Electron transport in trigonal Mg4CdS5 (P3m1) was studied in r2SCAN with spin–orbit coupling, where its thermopower at 600 K for a doping level of 1e+18 cm⁻³ equals -417 μV K⁻¹, its thermopower at 600 K for a doping level of 1e+19 cm⁻³ equals -219 μV K⁻¹ and its thermopower at 600 K for a doping level of 1e+20 cm⁻³ equals -50 μV K⁻¹. Within r²SCAN, the 197Au Mössbauer resonance in tetragonal Y2MgAu4In (P4/mmm) is found to have a quadrupole splitting (QS) at the Au site of 0.12 mm/s, an EFG Vzz (Au) of 1.11 ×10²¹ V/m² and an EFG asymmetry parameter η at the Au site of 0.33. tetragonal CuAu2Zn (I4/mmm) was studied in r²SCAN, where its Au quadrupolar coupling magnitude equals 29.3 MHz and its highest NQR transition frequency for Au equals 14.7 MHz. The 197Au Mössbauer resonance in hexagonal La3AuGeSe7 (P63) was studied in r2SCAN+rVV10, where its quadrupole splitting (QS) at the Au site equals 3.70 mm/s, its EFG Vzz (Au) equals 34.9 ×10²¹ V/m² and its EFG asymmetry parameter η at the Au site equals 0.00. hexagonal Ir2Si3 (P63/mmc) was studied in r²SCAN, where its EFG Vzz (Ir) equals -24.3 ×10²¹ V/m², its EFG asymmetry parameter η at the Ir site equals 0.00, its Ir quadrupolar coupling magnitude equals 479 MHz and its highest NQR transition frequency for Ir equals 239 MHz. tetragonal AuCl (gold monochloride) (P42/ncm) was studied in r2SCAN+rVV10, where its EFG Vzz (Au) equals -26.6 ×10²¹ V/m², its EFG asymmetry parameter η at the Au site equals 0.40, its Au quadrupolar coupling magnitude equals 352 MHz and its highest NQR transition frequency for Au equals 181 MHz. The 193Ir Mössbauer resonance in monoclinic Cs2IrF7 (C2/c) was studied in r²SCAN, where its quadrupole splitting (QS) at the Ir site equals -10.93 mm/s, its EFG Vzz (Ir) equals -70.7 ×10²¹ V/m² and its EFG asymmetry parameter η at the Ir site equals 0.10. orthorhombic CsFeBr4 (Pnma) was studied in r2SCAN with spin–orbit coupling, where its Fe orbital moment for magnetization along the b axis equals 0.065 μB and its orbital moment per Fe atom (M ∥ c) equals 0.063 μB.